First-principles data

DFT (PBEsol) predicts that AuGaO3 [No. 9] has a length of lattice vector a of 3.756 Å, a lattice constant b of 12.49 Å, a unit-cell parameter c of 5.220 Å, a theoretical density of 8.839 g/cm^3, a ⟨dNN⟩ of 1.946 Å and an angle β between the conventional lattice vectors a and c of 105.0 °. DFT (r2SCAN) gives S substituting for C in Hf5C2N3 [No. 12] (1 out of 6) a length of lattice vector a of 5.662 Å, a lattice constant b of 3.270 Å, a unit-cell parameter c of 13.39 Å, a mean dopant-site bond length (CN = 6) of 2.495 Å and an atomic volume change ΔΩ/Ω0 of 2.502 %. PBE+D3(BJ) gives HfTiSSe3 [P3m1] a length of lattice vector a of 3.577 Å and a unit-cell parameter c of 11.75 Å. DFT (PBEsol) gives rhodium ditelluride [No. 58] a length of lattice vector a of 5.410 Å, a lattice constant b of 6.429 Å, a unit-cell parameter c of 4.089 Å, a theoretical density of 8.362 g/cm^3, a ⟨dNN⟩ of 2.649 Å and a shortest interatomic distance of 2.649 Å. As measured, RhTe2 (pyrite, Pa-3) has a density of 8.89 g/cm³ (polycrystal, X-ray density from lattice parameter). DFT (PBE) predicts that SnS2 [Fd-3m] has a length of lattice vector a of 10.53 Å, a theoretical density of 4.160 g/cm^3, a ⟨dNN⟩ of 2.599 Å and a shortest interatomic distance of 2.599 Å. As measured, SnS2 (hexagonal, P-3m1) has a density of 4.51 g/cm³. DFT (r2SCAN) gives Cl substituting for Se in CdIn2Se4 [P-42m] (1 in 16) a length of lattice vector a of 5.890 Å, a unit-cell parameter c of 6.012 Å, a mean dopant-site bond length (CN = 3) of 2.719 Å and an atomic volume change ΔΩ/Ω0 of 1.591 %. DFT (PBE) gives Ge3Si5 [R3m] a length of lattice vector a of 3.946 Å and a unit-cell parameter c of 38.59 Å. DFT (PBEsol) predicts that TaNbW2 [P2/m] has a length of lattice vector a of 2.780 Å, a lattice constant b of 4.531 Å, a unit-cell parameter c of 5.309 Å and an angle β between the conventional lattice vectors a and c of 99.92 °. DFT (LDA) gives rock-salt ZrN [Fm-3m] a length of lattice vector a of 4.531 Å, a theoretical density of 7.514 g/cm^3, a ⟨dNN⟩ of 2.265 Å and a shortest interatomic distance of 2.265 Å. Measurements on it find a = 4.61 Å (rock salt) and a density of 7.32 g/cm³ (cubic, 293 K). DFT (PBEsol) gives beta-silicon nitride [No. 176] a length of lattice vector a of 7.627 Å, a unit-cell parameter c of 2.911 Å, a theoretical density of 3.177 g/cm^3, a ⟨dNN⟩ of 1.737 Å and a shortest interatomic distance of 1.734 Å. Experimentally, it has a = 7.608, c = 2.911 Å (β (hP14)) and a density of 3.2 g/cm³ (β, whisker). DFT (PBEsol) gives Mg substituting for Li in InLiO [No. 123] (-1.5% biaxial strain in the (001) plane (indexed on the ordered cell), 12.5% Mg doping) a length of lattice vector a of 2.938 Å, a unit-cell parameter c of 4.566 Å, a mean dopant-site bond length (CN = 4) of 2.031 Å and an atomic volume change ΔΩ/Ω0 of 2.335 %. DFT (PBEsol) predicts that Ga substituting for Al in CoAl2 [No. 164] (25% Ga doping) has a length of lattice vector a of 2.768 Å, a unit-cell parameter c of 6.032 Å, a mean dopant-site bond length (CN = 3) of 2.444 Å and an atomic volume change ΔΩ/Ω0 of 0.211 %. DFT (PBE) predicts that MoSiC2 [No. 186] has a length of lattice vector a of 3.113 Å, a unit-cell parameter c of 11.19 Å, a theoretical density of 5.235 g/cm^3, a ⟨dNN⟩ of 1.937 Å and a shortest interatomic distance of 1.884 Å. DFT (PBEsol) predicts that wurtzite gallium antimonide has a length of lattice vector a of 4.307 Å, a unit-cell parameter c of 7.097 Å, a theoretical density of 5.577 g/cm^3, a ⟨dNN⟩ of 2.642 Å and a shortest interatomic distance of 2.642 Å. In the lab, GaSb (sphalerite, F-43m) shows a density of 5.619 g/cm³. DFT (PBE) predicts that Si substituting for P (next to 1 Al and 3 Ga) in Al2Ga4P3As3 [No. 8] (1 out of 9) has a length of lattice vector a of 6.869 Å, a lattice constant b of 11.88 Å, a unit-cell parameter c of 6.563 Å, a mean dopant-site bond length (CN = 4) of 2.409 Å and an atomic volume change ΔΩ/Ω0 of 0.512 %. DFT (PBEsol) gives Cs6ZnSnS6 [No. 8] a length of lattice vector a of 9.153 Å, a lattice constant b of 13.68 Å and a unit-cell parameter c of 8.176 Å. DFT (PBEsol) predicts that Nb substituting for Ti in titania [No. 62] (1 out of 8) has a length of lattice vector a of 6.022 Å, a lattice constant b of 3.809 Å, a unit-cell parameter c of 8.874 Å, a mean dopant-site bond length (CN = 5) of 1.923 Å and an atomic volume change ΔΩ/Ω0 of 2.775 %. DFT (PBE) predicts that Fe substituting for Mg in ordered Mg0.5Zn0.5Se [No. 115] (12.5% Fe doping) has a length of lattice vector a of 4.123 Å, a unit-cell parameter c of 5.878 Å, a mean dopant-site bond length (CN = 4) of 2.467 Å and an atomic volume change ΔΩ/Ω0 of -0.997 %. DFT (PBEsol) predicts that Fe substituting for Ga in chalcopyrite InGaP2 [I-42d] (1 in 8) has a length of lattice vector a of 5.638 Å, a unit-cell parameter c of 11.25 Å, a mean dopant-site bond length (CN = 4) of 2.248 Å and an atomic volume change ΔΩ/Ω0 of -0.908 %. DFT (PBE) gives ordered Ga0.5Al0.5Sb [No. 5] a length of lattice vector a of 6.227 Å, a lattice constant b of 6.215 Å, a unit-cell parameter c of 6.226 Å, a theoretical density of 4.689 g/cm^3, a ⟨dNN⟩ of 2.694 Å and a mean Ga–neighbor distance (4 nearest neighbors) of 2.694 Å. DFT (PBEsol) predicts that RuVO4 [No. 65] has a length of lattice vector a of 6.519 Å, a lattice constant b of 6.620 Å, a unit-cell parameter c of 2.749 Å, a theoretical density of 6.046 g/cm^3, a ⟨dNN⟩ of 1.901 Å and a shortest interatomic distance of 1.887 Å. rev-vdW-DF2 gives GST124 [No. 160] a length of lattice vector a of 4.282 Å and a unit-cell parameter c of 41.19 Å. DFT (PBE) gives Al substituting for Ga (site 4 of 5) in ordered In0.375Ga0.625Sb [No. 6] (1 out of 10) a length of lattice vector a of 7.835 Å, a lattice constant b of 4.504 Å, a unit-cell parameter c of 14.94 Å, a mean dopant-site bond length (CN = 4) of 2.745 Å and an atomic volume change ΔΩ/Ω0 of -0.002 %. DFT (PBE) predicts that Mo substituting for Hf in HfZrCN [No. 160] (1 out of 7) has a length of lattice vector a of 3.260 Å, a unit-cell parameter c of 16.00 Å, a mean dopant-site bond length (CN = 6) of 2.300 Å and an atomic volume change ΔΩ/Ω0 of -1.059 %. DFT (PBE) gives TiNiCuZn [No. 99] a length of lattice vector a of 3.050 Å, a unit-cell parameter c of 5.811 Å, a theoretical density of 7.234 g/cm^3, a ⟨dNN⟩ of 2.541 Å and a shortest interatomic distance of 2.495 Å. DFT (PBEsol) predicts that Cl substituting for O (next to 1 Ti) in tetragonal lead titanium oxide (16.7% Cl doping) has a length of lattice vector a of 3.950 Å, a unit-cell parameter c of 4.504 Å, an average distance from the impurity site to its closest neighbour of 2.406 Å and an atomic volume change ΔΩ/Ω0 of 11.66 %. DFT (r2SCAN) predicts that YScSi2O7 [No. 5] has a length of lattice vector a of 6.716 Å, a lattice constant b of 8.681 Å and a unit-cell parameter c of 4.683 Å. DFT (PBEsol) predicts that Si substituting for Ge in alpha-PbO2-type GeO2 [Pbcn] (1 in 8) has a length of lattice vector a of 4.289 Å, a lattice constant b of 5.302 Å, a unit-cell parameter c of 4.750 Å, a mean dopant-site bond length (CN = 6) of 1.812 Å and an atomic volume change ΔΩ/Ω0 of -2.178 %. DFT (PBEsol) predicts that InAl2As3 [I-4m2] has a length of lattice vector a of 4.110 Å, a unit-cell parameter c of 17.45 Å, a theoretical density of 4.436 g/cm^3, a ⟨dNN⟩ of 2.493 Å and a mean In–neighbor distance (4 nearest neighbors) of 2.609 Å. DFT (PBE) gives Bi substituting for Ge in Mg2GeSiO6 [R3] (1 in 4) a length of lattice vector a of 4.992 Å, a unit-cell parameter c of 13.75 Å, a mean dopant-site bond length (CN = 6) of 2.209 Å and an atomic volume change ΔΩ/Ω0 of 3.636 %. PBE+D3(BJ) gives TiSnS4 [No. 10] a length of lattice vector a of 5.572 Å, a lattice constant b of 3.521 Å, a unit-cell parameter c of 6.238 Å, a theoretical density of 4.001 g/cm^3, a ⟨dNN⟩ of 2.467 Å and an angle β between the conventional lattice vectors a and c of 91.22 °. PBE+D3(BJ) gives Ta2W2S7Se [No. 156] a length of lattice vector a of 3.243 Å and a unit-cell parameter c of 24.26 Å.